{"compound": "RbCa23Zr3TaO32", "space_group": "Fmm2", "method": "r2SCAN0, of the electrons alone, at long wavelengths", "refractive index": 1.763, "birefringence": 0.007}
{"compound": "LiBrF4", "space_group": "I-4", "method": "r²SCAN", "density [g/cm³]": 2.99, "energy above competing phases [meV/atom]": 30, "cohesive energy [eV/atom]": 2.71}
{"compound": "MgNiSiO4 olivine", "method": "r2SCAN+U", "shear modulus [GPa]": 79, "Young's modulus [GPa]": 201}
{"compound": "Pd2AgAs6", "space_group": "Pca2_1", "method": "r²SCAN", "net magnetic moment [μB/atom]": 0.00}
{"compound": "Zn2GaVN4", "space_group": "Pbca", "method": "r²SCAN", "bulk modulus [GPa]": 176}
{"compound": "CsAsS3", "space_group": "P2_1", "method": "HSE06", "computed band gap [eV]": 2.85}
{"compound": "HfSn3F12", "space_group": "P-1", "method": "r²SCAN", "net magnetic moment [μB/atom]": 0.00}
{"compound": "KY3Te4(01-15) surface", "space_group": "R-3m", "method": "r2SCAN+rVV10", "surface energy [J/m2]": 0.59}
{"compound": "CsC7Bi3", "space_group": "Pc", "method": "r²SCAN", "shear modulus [GPa]": 30, "Young's modulus [GPa]": 74}
{"compound": "CoB2", "space_group": "P2_1/m", "method": "r²SCAN", "formation energy [eV/atom]": -0.05}
{"compound": "Mn6Fe4Ge3Si3", "space_group": "P-62m", "method": "r²SCAN", "density [g/cm³]": 6.88, "cohesive energy [eV/atom]": 4.22, "states at Fermi level [per eV per atom]": 0.529}
{"compound": "Ag2Co2Te5Se(101) surface", "space_group": "Pmmn", "method": "r²SCAN", "surface energy [J/m2]": 0.35}